When Sb in solid solution in nickel monoaluminide [Pm-3m] (chemical potentials bounded by the elemental phases or spontaneous vacancy formation, competing compounds not considered) is calculated with r2SCAN (remark: this method missed its lab check; this route is in doubt), the equilibrium activation energy of diffusion by Al vacancies, from its most stable site (Ni-rich) is 2.64 eV and the equilibrium activation energy of diffusion by Al vacancies, from its most stable site (Al-rich) is 3.70 eV. We ran r2SCAN on K in solid solution in Al1 Os1 [Pm-3m] (chemical potentials bounded by the elemental phases or spontaneous vacancy formation, competing compounds not considered) (remark: this method missed its lab check) and found that its equilibrium activation energy of diffusion by Al vacancies, from its most stable site (Os-rich) is 6.85 eV and its equilibrium activation energy of diffusion by Al vacancies, from its most stable site (Al-rich) is 9.51 eV.